amorphous phase of ZrO₂, reaction Zr-O + NH3 → Zr-NH2 + H-O of one molecule with one Zr-O bond, for cleavage of one 2.02 Å bond selected for a low transition-state energy, where the attacked Zr has 6 O neighbors and the departing O has 3 Zr neighbors, with angles of 130° and 132° to the bond at that O
functional: transition-state theory on r2SCAN+rVV10
remark: not checked against measurements; a learned potential made the glass; other bonds change too; the search is unsure in glasses with a metal; the attacked bond doesn't fully break; no tunnelling or back reaction
log10(r/s⁻¹) for the per-bond rate r at 400 °C and an equilibrium gas pressure of 1 bar: 0.6
log10(r/s⁻¹) for the per-bond rate r at 900 °C and an equilibrium gas pressure of 1 bar: 2.4

amorphous phase of CaMgSi₂O₆, reaction Si-O + H2O → Si-OH + H-O of one molecule with one Si-O bond, at a representative 1.62 Å Si–O bond, with the attacked Si coordinated by 4 O, and the leaving O by 1 Si and 2 Ca at 94° and 108° to that bond
functional: transition-state theory on r2SCAN+rVV10
remark: not checked against measurements; a learned potential made the glass; other bonds change too; may be several orders of magnitude too high; the search is unsure in glasses with a metal; the highest of 2 saddles; a higher saddle may lie on the way; no tunnelling or back reaction
log10(r/s⁻¹) for the per-bond rate r at 25 °C and an equilibrium gas pressure of 1 bar: -12.6

borosilicate glass with an atomic ratio B:Si = 4:15 (modeled as Si₃₀B₈O₇₂), reaction B-O + NH3 → B-NH2 + H-O of one molecule with one B-O bond, for cleavage of one typical 1.36 Å bond between the B under attack (bound to 3 O) and the departing O (bound to 1 B and 1 Si, bond angle 145°)
functional: transition-state theory on r2SCAN+rVV10
remark: not checked against measurements; the glass is a bond-switching model; other bonds change too; no tunnelling or back reaction
log10(r/s⁻¹) for the per-bond rate r at 400 °C and an equilibrium gas pressure of 1 bar: -1.2
log10(r/s⁻¹) for the per-bond rate r at 900 °C and an equilibrium gas pressure of 1 bar: 1.5

amorphous Hf2Si2O5N2, reaction Hf-N + NH3 → Hf-NH2 + H-N of one molecule with one Hf-N bond, at one 2.01 Å bond picked for a low transition state and for a low product, with the attacked Hf bonded to 4 O and 2 N, and the leaving N to 2 Si and 1 Hf at angles of 121° and 138° to the bond
functional: transition-state theory on r2SCAN+rVV10
remark: not checked against measurements; a learned potential made the glass; other bonds change too; the search is unsure in glasses with a metal; rough, as the saddle's unstable mode wasn't resolved; the attacked bond doesn't fully break; a higher saddle may lie on the way; no tunnelling or back reaction
log10(r/s⁻¹) for the per-bond rate r at 400 °C and an equilibrium gas pressure of 1 bar: 4.3
log10(r/s⁻¹) for the per-bond rate r at 900 °C and an equilibrium gas pressure of 1 bar: 5.6

borophosphosilicate glass (Si₂₈B₆P₄O₇₅, B:P:Si = 3:2:14), reaction Si-O + NH3 → Si-NH2 + H-O of one molecule with one Si-O bond, representative scissile bond of 1.64 Å, attacked Si center 4-fold coordinated by O, departing O 2-fold by Si with a bond angle of 128°
functional: transition-state theory on r2SCAN+rVV10
remark: not checked against measurements; the glass is a bond-switching model; other bonds change too; may be several orders of magnitude too high; rough, as the saddle's unstable mode wasn't resolved; no tunnelling or back reaction
log10(r/s⁻¹) for the per-bond rate r at 25 °C and an equilibrium gas pressure of 1 bar: -29.9

amorphous phase of Al₃O₃N, reaction Al-O + H2O → Al-OH + H-O of one molecule with one Al-O bond, at one Al–O bond (1.85 Å) chosen for its low-lying transition state, where the attacked Al has 4 O and 1 N neighbors and the leaving O has 3 Al, at 132° and 139° to the bond
functional: transition-state theory on r2SCAN+rVV10
remark: not checked against measurements; a learned potential made the glass; other bonds change too; the search is unsure in glasses with a metal; rough, as the saddle's unstable mode wasn't resolved; a higher saddle may lie on the way; no tunnelling or back reaction
log10(r/s⁻¹) for the per-bond rate r at 400 °C and an equilibrium gas pressure of 1 bar: 3.9
log10(r/s⁻¹) for the per-bond rate r at 900 °C and an equilibrium gas pressure of 1 bar: 4.2

amorphous Si2N2O, reaction Si-O + H2O → Si-OH + H-O of one molecule with one Si-O bond, at one 1.64 Å bond picked as typical, with the attacked Si bonded to 1 O and 3 N, and the leaving O to 2 Si at an angle of 114° to the bond
functional: transition-state theory on r2SCAN+rVV10
remark: not checked against measurements; a learned potential made the glass; other bonds change too; may be several orders of magnitude too high; the attacked bond doesn't fully break; no tunnelling or back reaction
log10(r/s⁻¹) for the per-bond rate r at 25 °C and an equilibrium gas pressure of 1 bar: -29.3

a-SiCN:H with 21 at.% H (modeled as Si₄₆N₃₂C₂₆H₂₈), reaction Si-C + H2O → Si-OH + H-C of one molecule with one Si-C bond, attack on Si bonded to 2 N and 2 C, cleaving one typical 1.9 Å bond to C that carries 2 H and 2 Si, at 107°, 110° and 112° to that bond
functional: transition-state theory on r2SCAN+rVV10
remark: not checked against measurements; the glass is a bond-switching model; other bonds change too; this glass's gap and easiest reactions may be those of defects; may be several orders of magnitude too high; no tunnelling or back reaction
log10(r/s⁻¹) for the per-bond rate r at 25 °C and an equilibrium gas pressure of 1 bar: -34.5

amorphous phase of InGaZnO₄, reaction In-O + H2O → In-OH + H-O of one molecule with one In-O bond, for a single typical 2.19 Å bond, target In 6-fold coordinated by O, leaving O 4-fold by In at 108°, 112° and 139° to the bond
functional: transition-state theory on r2SCAN+rVV10
remark: not checked against measurements; a learned potential made the glass; other bonds change too; may be several orders of magnitude too high; the search is unsure in glasses with a metal; the attacked bond doesn't fully break; no tunnelling or back reaction
log10(r/s⁻¹) for the per-bond rate r at 25 °C and an equilibrium gas pressure of 1 bar: -13.7

amorphous Si:H at 10 at.% H concentration (cell composition H₁₂Si₁₀₈), reaction Si-H + HF → Si-F + H2 of one molecule with one Si-H bond, for a typical Si–H bond of 1.5 Å, d(Si–H) = 1.50 Å and d(Si–Si) = 2.35, 2.36, 2.36 Å at the attacked Si, departing H coordinated to 1 Si
functional: transition-state theory on r2SCAN+rVV10
remark: not checked against measurements; a learned potential made the glass; some cells of the glass have a lower form; may be several orders of magnitude too high; no tunnelling or back reaction
log10(r/s⁻¹) for the per-bond rate r at 25 °C and an equilibrium gas pressure of 1 bar: -15.8

amorphous phase of Al₂O₃, reaction Al-O + HBr → Al-Br + H-O of one molecule with one Al-O bond, one representative bond, d(Al–O) = 1.74 Å, forming ∠Al–O–Al = 114° and 116°, attacked Al bound to 4 O, leaving O to 3 Al
functional: transition-state theory on r2SCAN+rVV10
remark: not checked against measurements; a learned potential made the glass; other bonds change too; the search is unsure in glasses with a metal; the highest of 2 saddles; the attacked bond doesn't fully break; a higher saddle may lie on the way; the search may have missed a lower form; no tunnelling or back reaction
log10(r/s⁻¹) for the per-bond rate r at 400 °C and an equilibrium gas pressure of 1 bar: -15.9
log10(r/s⁻¹) for the per-bond rate r at 900 °C and an equilibrium gas pressure of 1 bar: -6.9

amorphous phase of In₂O₃, reaction In-O + H2O → In-OH + H-O of one molecule with one In-O bond, for a single typical 2.23 Å bond, target In 6-fold coordinated by O, leaving O 4-fold by In at 101°, 103° and 114° to the bond
functional: transition-state theory on r2SCAN+rVV10
remark: not checked against measurements; a learned potential made the glass; other bonds change too; may be several orders of magnitude too high; the search is unsure in glasses with a metal; rough, as the saddle's unstable mode wasn't resolved; includes a lasting rearrangement of the glass; no tunnelling or back reaction
log10(r/s⁻¹) for the per-bond rate r at 25 °C and an equilibrium gas pressure of 1 bar: -18.1

amorphous SiBCN (hydrogen content 8 at.%, cell composition Si₂₈B₂₄N₅₄C₈H₁₀), reaction B-N + NH3 → B-NH2 + H-N of one molecule with one B-N bond, for a typical B–N bond of 1.45 Å, with 2 N and 1 C neighbors on the attacked B and 1 B and 2 Si on the leaving N, whose other bonds make angles of 104° and 116° with this bond
functional: transition-state theory on r2SCAN+rVV10
remark: not checked against measurements; the glass is a bond-switching model; other bonds change too; this glass's gap and easiest reactions may be those of defects; may be several orders of magnitude too high; the attacked bond doesn't fully break; no tunnelling or back reaction
log10(r/s⁻¹) for the per-bond rate r at 25 °C and an equilibrium gas pressure of 1 bar: -43.8

amorphous phase of LaAlO₃, reaction La-O + H2O → La-OH + H-O of one molecule with one La-O bond, one representative site: d(La–O) = 2.5 Å, attacked La neighbors 8 O, leaving O neighbors 1 Al + 3 La, ∠La–O–X = 92°, 98°, 104° from this bond
functional: transition-state theory on r2SCAN+rVV10
remark: not checked against measurements; a learned potential made the glass; other bonds change too; the search is unsure in glasses with a metal; rough, as the saddle's unstable mode wasn't resolved; the attacked bond doesn't fully break; a higher saddle may lie on the way; no tunnelling or back reaction
log10(r/s⁻¹) for the per-bond rate r at 400 °C and an equilibrium gas pressure of 1 bar: 1.7
log10(r/s⁻¹) for the per-bond rate r at 900 °C and an equilibrium gas pressure of 1 bar: 2.9

PSG with a cation fraction P/(P + Si) of 1/9 (model Si₃₂P₄O₇₄), reaction P=O + NH3 → P(NH2)-OH of one molecule with one P=O bond, at one 1.45 Å bond picked for a low transition state and for a low product, with the attacked P bonded to 4 O, and the double bond's O to 1 P
functional: transition-state theory on r2SCAN+rVV10
remark: not checked against measurements; the glass is a bond-switching model; other bonds change too; no tunnelling or back reaction
log10(r/s⁻¹) for the per-bond rate r at 400 °C and an equilibrium gas pressure of 1 bar: -4.4
log10(r/s⁻¹) for the per-bond rate r at 900 °C and an equilibrium gas pressure of 1 bar: -0.3

amorphous hydrogenated silicon nitride (SiN:H) with 20 atomic percent hydrogen (simulation cell Si₄₄N₆₂H₂₆), reaction Si-N + NH3 → Si-NH2 + H-N of one molecule with one Si-N bond, at one 1.79 Å bond picked for a low transition state and for a low product, with the attacked Si bonded to 1 H and 3 N, and the leaving N to 1 H and 2 Si at angles of 109° and 136° to the bond
functional: transition-state theory on r2SCAN+rVV10
remark: not checked against measurements; the glass is a bond-switching model; includes a lasting rearrangement of the glass; no tunnelling or back reaction
log10(r/s⁻¹) for the per-bond rate r at 400 °C and an equilibrium gas pressure of 1 bar: 3.9
log10(r/s⁻¹) for the per-bond rate r at 900 °C and an equilibrium gas pressure of 1 bar: 4.5